the homogeneous gas reaction OsO4 + BH3 → OsH(O)3(BH2O) (addition route) was studied in ωB97M-V on a saddle from the learned potential OrbMol-v2 (remark: not checked against measurements; DFT didn't confirm this saddle), where its transition-state electronic energy relative to the separated reactants (singlet path, step 1 of 2) equals 2.1 kJ/mol. the aqueous conversion of [Zn(C3H6NO2)(H2O)4]⁺ (octahedral, singlet, ligand bound by 1 amine N and 1 carboxyl O) to [Zn(C3H6NO2)(H2O)3]⁺ (trigonal bipyramidal, singlet, ligand bound by 1 amine N and 1 carboxyl O) (balanced by liquid water; ligand, in any protonation state: L-alaninate) was studied in ωB97M-V/SMD//B3LYP-D4 with no outer waters (remark: not checked against measurements), where its standard Gibbs energy change at 25 °C equals 5.6 kJ/mol. Migration of the fluorine interstitial in c-BN (path: the lowest for long-range travel, charge +1) was studied in HSE06 (remark: depends on the cell's size; not checked against measurements), where its migration barrier equals 1.85 eV, its migration volume (positive if pressure raises the barrier) equals 2.6 Å³, its slope of the migration barrier with tensile biaxial strain in the (001) plane (minimum over orientations) equals -146 meV/%, its slope of the migration barrier with tensile biaxial strain in the (001) plane (maximum over orientations) equals -9 meV/%, its slope of the migration barrier with tensile strain under uniaxial stress along [110] (minimum over orientations) equals -182 meV/% and its slope of the migration barrier with tensile strain under uniaxial stress along [110] (maximum over orientations) equals 174 meV/%. The reaction AlMe2(OiPr) → AlMe(OiPr)* + Me* (AlMe2(OiPr) = isopropoxodimethylaluminium) at a full inhibitor layer of acetic acid (bound by AcOH → C2H3O2* + ½ H2; 6.7 per nm²) on bare Cu(111) (1.48 nm² cell, gas at 10 Pa) was studied in transition-state theory on rev-vdW-DF2//r2SCAN+rVV10 (remark: not checked against measurements; a higher saddle may lie on the way; an unconfirmed saddle; the inhibitors move aside, over an unknown barrier; with estimated vibrations), where its log10 of the rate constant of the reaction from the adsorbed state in s⁻¹ (250 °C) equals 1.6. Within HSE06 + Boltzmann transport with a constant mean free path, Pd3Si (Pnma) (r2SCAN structure, axes c < a < b) (remark: the same calculation in r2SCAN missed its lab check) is found to have an ordinary weak-field Hall coefficient at 295 K (negative if electron-like) (field along a) of 6.12 ×10⁻¹⁰ m³/C, an ordinary weak-field Hall coefficient at 295 K (negative if electron-like) (field along b) of -12.8 ×10⁻¹⁰ m³/C, an ordinary weak-field Hall coefficient at 295 K (negative if electron-like) (field along c) of 4.27 ×10⁻¹⁰ m³/C and an ordinary weak-field Hall coefficient at 295 K (negative if electron-like) (averaged over directions) of -0.818 ×10⁻¹⁰ m³/C. Within DD-PBE0, F on O's site in amorphous Ga2O3 (at an O site originally bonded to Ga at 1.79 Å, Ga at 1.86 Å, Ga at 1.98 Å) (remark: a learned potential made the glass; not checked against measurements; one site in one model; the ion has left its site, so it's more like an interstitial near a neutral vacancy) is found to have a transition level below conduction band (+1/-1) of 0.41 eV. Within r2SCAN, substitutional nitrogen on the sulfur site complexed with a missing sulfur atom (N_{S}–v_{S}) in molybdenite (MoS2) (P63/mmc, No. 194) (2H polytype, at the measured lattice, charge +1, C3v symmetry, local vibrational mode: the highest of 2, 2-fold degenerate) (remark: the structure may be metastable in r2SCAN) is found to have a share of the mode's kinetic energy (on the defect's N) of 0.92, a share of the mode's kinetic energy (on a Mo 1.93 Å from the defect's N, the highest in share of 3 such) of 0.03, a share of the mode's kinetic energy (on a Mo 1.93 Å from the defect's N, the 2nd highest in share of 3 such) of 0.03 and a share of the mode's kinetic energy (on a Mo 1.93 Å from the defect's N, the 3rd highest in share of 3 such) of 0.03. The reaction B2H6(g) → BH3* + BH3(g) (dissociative adsorption; one BH3 stays on the Si atom) at the two atoms of one dimer (bare Si and bare P) on hydrogen-passivated (2×1) reconstruction of the silicon (001) surface, outside the reaction site (2.36 nm² cell) was studied in rev-vdW-DF2//r2SCAN+rVV10 (remark: not checked against measurements), where its adsorption energy before reaction (negative if bound) equals -0.24 eV, its reaction energy (from the separated reactants to the separated products) equals 1.04 eV and its reaction energy (from the separated reactants to the separated products, at the best site found) equals 0.74 eV. Within r2SCAN+rVV10 with HSE06 band edges + a polaron self-interaction correction, substitutional phosphorus on the sulfur site (P_{S}) in wurtzite CdS (P63mc, No. 186) (in the growth that favours it most, with chemical potentials relative to the elements of -0.24 eV for P and -1.53 eV for S) (remark: not checked against measurements) is found to have a formation energy with Fermi level at valence band top (charge 0) of 1.36 eV. Within PBEsol, ferroelectric orthorhombic (Pca2_1) ZrO2 with 3.12% uncompensated oxygen vacancies (per O site) ((001) film at -2% biaxial strain, Zr32O62 cell) (remark: not checked against measurements) is found to have a computed band gap (counting any defect levels) of 1.32 eV. Within RPBE on rescaled r2SCAN geometries, F trapped at a vacancy of Mo in Mo3Si (Pm-3n) (F next to 3 Mo and 3 Si, including the vacancy's formation, F taken from HF with release of H2, removed Mo referred to the pure element) (remark: not checked against measurements) is found to have a solution energy (without zero-point energy) of 3.92 eV and a solution energy (with zero-point energy from r2SCAN) of 3.86 eV. Within r2SCAN+rVV10, wurtzite Ga0.75Sc0.25N doped with 16.7% La on the cation sites (stress-free, one quasi-random Ga28Sc12La8N48 cell, single domain) (remark: not checked against measurements) is found to have an elastic constant C11 of 204 GPa, an elastic constant C12 of 123 GPa, an elastic constant C13 of 111 GPa, an elastic constant C33 of 208 GPa and an elastic constant C44 of 54 GPa. the electron-impact fragmentation of ReO2F gas into the cation ReO2⁺ and the atomic anion F⁻ was studied in B2GP-PLYP-D3(BJ)//ωB97X-D3(BJ) (remark: not checked against measurements; a ground state's spin is unsure), where its thermochemical threshold energy at 0 K equals 11.75 eV. Within r2SCAN molecular dynamics, one impact of a neutral 50 eV Ar atom on Cl/Si(100)-(2×1) (two Cl per dimer, one on each atom) (incident at 75° from the normal, on a line that passes 1.52 Å from Cl 1.9 Å above the top and 0.90 Å from Cl 1.9 Å above the top, slab at 0 K, depths below the host's highest atom, negative above it) (remark: one trajectory, not a mean) is found to have a kinetic energy of the projectile (at 119.5 fs) of 41.31 eV. Within PBEsol, the band of the Hf-O stretch of OH bonded to Hf (3 modes per cell) on hydroxylated monoclinic HfO2(-111), with 2.3 terminal OH, 2.3 bridging OH and 2.3 H2O per nm² (1.3 nm² cell) (remark: not checked against measurements; less sure, as it couples to atoms that were held; rough, from few k-points) is found to have an infrared intensity (per cell, summed over both in-plane directions) of 23 km/mol. Ni3Sn (Pmmn, No. 59) ((110) top surface, current in that plane and perpendicular to [001], single crystal with fully diffuse surfaces, with the a axis shorter than b) was studied in r2SCAN + a Boltzmann size-effect model (remark: not checked against measurements; its bulk resistivity comes from a calculation that missed its lab check), where its thin-film resistivity at 295 K (5 nm thick) equals 20.2 μΩ cm, its thin-film resistivity at 295 K (10 nm thick) equals 14.3 μΩ cm and its thin-film resistivity at 295 K (20 nm thick) equals 11.2 μΩ cm. the gas-phase reaction Hf(N(CH3)2)4 + cyclo[NHSiH2NHSiH2] → Hf(cyclo[NSiH2NHSiH2])(N(CH3)2)3 + HN(CH3)2 (second reactant: a molecular model of a silazane ring of two Si; surface modeled: silicon nitride) was studied in ωB97X-D3(BJ) (remark: a structure keeps a stray imaginary mode), where its activation entropy at 298 K and 1 bar (from separated reactants, singlet path) equals -196.0 J/(mol K) and its zero-point contribution to the activation enthalpy (from separated reactants, singlet path) equals 0.1 kJ/mol. Within ωB97X-D3(BJ), gaseous SnBr2I⁺ (singlet, cation of: dibromoiodotin) is found to have a Sn-Br distance (center to ligand) of 2.366 Å, a Sn-I distance of 2.536 Å, a Br-Sn-Br angle of 116 degrees and a Br-Sn-I angle of 122 degrees. Within rev-vdW-DF2, a CCC adsorbate on γ-phase TiAl(110) with Al termination (remark: this method missed its lab check) is found to have a formation energy (against CH4(g) and H2(g)) of 3.64 eV. Within HSE06, Li2AgSn (F-43m) (r2SCAN structure) is found to have a mean Fermi velocity of 11.8 ×10⁵ m/s. An ordered monolayer of the silanetriol C6H7F9O3Si (O-H* + R-Si(OH)3 → O-Si(OH)2R* + H2O, R = 1H,1H,2H,2H-perfluorohexyl) on hydroxylated α-quartz SiO2(0001) (9.7 geminal silanols/nm²) was studied in r2SCAN+rVV10 on rev-vdW-DF2 geometries (remark: this kind of calculation missed its lab check; the silanes aren't cross-linked), where its packing density with the lowest energy per molecule (out of 2.44 and 3.25) equals 2.44 molecules/nm². Within rev-vdW-DF2//r2SCAN+rVV10, the reaction Ru(chd)(CO)3 → Ru(chd)(CO)3* (between the inhibitors; Ru(chd)(CO)3 = tricarbonyl(1,3-cyclohexadiene)ruthenium) at a full inhibitor layer of (dimethylamino)trimethylsilane (bound by SiMe3(NMe2) → SiC5H14N* + ½ H2; 1.9 per nm²) on pristine Ru(0001) (1.57 nm² cell) (remark: not checked against measurements; the inhibitors move aside, over an unknown barrier; the top may be a constrained point on the way into the layer) is found to have a transition-state energy (relative to the separated reactants) of -0.22 eV and an activation barrier (from the adsorbed state) of 0.14 eV. Within r2SCAN+rVV10//rev-vdW-DF2, HCN surface species on an WSi2(112) slab (tetragonal, Si-terminated) (remark: the same calculation in rev-vdW-DF2 missed its lab check on binding energies; the surface itself rearranges) is found to have a harmonic free energy of adsorption at 10 Pa (200 °C) of -0.47 eV, a harmonic free energy of adsorption at 10 Pa (300 °C) of -0.20 eV and a harmonic free energy of adsorption at 10 Pa (400 °C) of 0.06 eV. the gas-phase reaction GeCl3(O2CH) → GeHCl3 + CO2 was studied in transition-state theory on r2SCAN-D4//PBE0-D3(BJ) (remark: not checked against measurements), where its log10 of the high-pressure rate constant in s⁻¹ (200 °C) equals -6.7, its log10 of the high-pressure rate constant in s⁻¹ (300 °C) equals -3.2 and its log10 of the high-pressure rate constant in s⁻¹ (400 °C) equals -0.8.